Computed values

* La$_2$ZrO$_5$(210) surface in No. 62: r²SCAN surface energy 0.81 J/m²
* NaTlS$_3$(001) surface in No. 8: r²SCAN+rVV10 (remark: may be polar) surface energy 0.30 J/m²
* Mg$_2$CdZn$_2$S$_5$(100) surface in No. 119: r²SCAN+rVV10 surface energy 0.68 J/m²
* Cu$_3$Ga$_3$Te$_4$Se$_2$(501) surface in No. 5: r²SCAN+rVV10 surface energy 0.53 J/m²
* NbNi3 in Pmmn, (102) surface, no spin: r²SCAN surface energy 2.57 J/m²
* Sr$_5$Ag$_2$O$_8$(001) surface in No. 71: r²SCAN surface energy 0.73 J/m²
* ε-Co$_3$N(20-21) surface: r²SCAN surface energy 1.83 J/m²
* Y$_2$Mn$_5$Co$_{12}$(10-11) surface in No. 166: r²SCAN surface energy 1.80 J/m²
* MgGaF$_5$(10-1) surface in No. 15: r²SCAN (remark: perhaps lowered by a distortion) surface energy 0.50 J/m²
* BeAl$_2$O$_4$(201) surface in No. 62: r²SCAN surface energy 2.04 J/m²
* La6HfO12 in R-3, (31-42) surface: r²SCAN surface energy 0.72 J/m²
* Ni$_3$RuSi$_4$(10-1) surface in No. 6, spin-unpolarized: r²SCAN surface energy 1.88 J/m²
* stannite-type Cu$_2$HgSiTe$_4$(103) surface: r²SCAN+rVV10 surface energy 0.53 J/m²
* CdZn$_3$S$_4$(331) surface in No. 215: r²SCAN+rVV10 (remark: may be polar) surface energy 0.82 J/m²
* CsYZnTe$_3$(130) surface in No. 63: r²SCAN surface energy 0.26 J/m²
* PdCu5Al2 in P-4m2, (100) surface: r²SCAN surface energy 1.71 J/m²
* K$_3$In$_4$Bi$_4$(112) surface in No. 71: r²SCAN+rVV10 surface energy 0.40 J/m²
* Nb2O2(SO4)3 in Pna21, (010) surface: r²SCAN+rVV10 surface energy 0.61 J/m²
* Y$_5$Si$_3$H(11-22) surface in No. 193: r²SCAN surface energy 1.19 J/m²
* Nb4ZnSi in P4/mcc, (210) surface: r²SCAN surface energy 2.62 J/m²
* Ca$_2$Au$_6$Si(111) surface in No. 225: r²SCAN (remark: perhaps lowered by a distortion) surface energy 0.68 J/m²
* SrAlTaO$_5$(100) surface in No. 15: r²SCAN surface energy 1.15 J/m²
* TiMo3 in Immm, (011) surface: r²SCAN surface energy 3.03 J/m²
* Sr$_3$La(CN$_2$)$_2$F$_5$(010) surface in No. 8: r²SCAN+rVV10 surface energy 0.89 J/m²
* SrW4O12 in Im-3m, (411) surface: r²SCAN+rVV10 surface energy 1.33 J/m²
* Zr$_2$GeTe(01-12) surface in No. 160: r²SCAN+rVV10 surface energy 1.34 J/m²
* BaZnGaF$_7$(100) surface in No. 14: r²SCAN surface energy 0.53 J/m²
* LaPd$_5$(11-22) surface in No. 191: GGA-PBEsol surface energy 1.67 J/m²
* Cd$_2$ZnSe$_2$S(110) surface in No. 36: r²SCAN surface energy 0.37 J/m²
* LiCrMo$_2$O$_8$(100) surface in No. 2: r²SCAN+U surface energy 0.52 J/m²
* Fe4Co8GaSi3 in R-3m, (11-23) surface: r²SCAN surface energy 2.52 J/m²
* Ag$_3$Pb$_2$Cl$_7$(511) surface in No. 36: r²SCAN+rVV10 surface energy 0.34 J/m²